- Ga7P5As2 [I-4m2]: DFT-r2SCAN (remark: doubtful) m_e* 0.30 m_0
- LiNaK4B2P4 [Cm], at p = 2 GPa: DFT-r2SCAN lattice parameter along the a axis 11.80 angstrom, lattice parameter b 4.811 angstrom, lattice constant c 11.69 angstrom, ρ_calc 1.915 g/cm^3, mean nearest-neighbor separation 2.349 angstrom, shortest B–neighbor distance in the first coordination shell 1.755 angstrom
- SnMg2SiAs4 [I-4], (100) plane strained biaxially by -1%: DFT (LDA) cell volume per atom 24.5 Å^3/atom
- SnCdAg2S4 [Ama2]: DFT-r2SCAN directionally averaged hole effective mass (harmonic mean) 0.316 m_0
- Mo2W2Se3Te5 [Cm], at p = 4 GPa: B3PW91 calculated smallest direct gap 1.843 eV
- Sn2Ag2Sr [Pmmn]: DFT (LDA) formation energy from the elements -0.39 eV/atom
- Al4Hf2Y [I4/mmm], ε_biax = +1.6% in the (001) plane, all other strains zero: vdW-DF-C09 density of states within about 0.2 eV of the Fermi energy 0.821 states/eV per atom
- ZnPbMg2S4 [P3m1]: DFT-HSE06 formation energy from the elements -1.05 eV/atom
- VTaSi6C8 [Pm], -1.5% uniaxial strain parallel to [100]: optB88-vdW magnetization M 0.06 Bohr magnetons per atom
- PtCo2GeSi2 [P4/mmm], in the unit cell of Co2NiGeSi2: DFT-r2SCAN density of states within about 0.2 eV of the Fermi energy 0.762 states/eV per atom
- BaSbTe2F [P21/c]: HSE06+D3(BJ) calculated bandgap energy 0.90 eV
- Ga4Fe3Mn2 [P-3m1], at p = 12 GPa: DFT-r2SCAN density of states within about 0.2 eV of the Fermi energy 0.436 states/eV per atom, spin polarisation near the Fermi level -14.79 %, largest on-site spin moment 3.283 μB